DFT results

Within r2SCAN+U, Cs2PuCl6 (P-3m1) is found to have a mean Cs Bader volume of 38.6 Å^3, a mean Pu Bader volume of 17.9 Å^3 and a mean Cl Bader volume of 33.7 Å^3.
PaCa3Na2Te6 (#12) was studied in r2SCAN+rVV10, where its mean Na Bader volume equals 9.9 Å^3, its mean Ca Bader volume equals 14.8 Å^3, its mean Pa Bader volume equals 23.5 Å^3 and its mean Te Bader volume equals 49.1 Å^3.